Compound  Symmetry  Theory  Formation enthalpy [eV/atom]
tetragonal Ni₄FeGe₃  P4/mmm  DFT (r2SCAN)  -0.01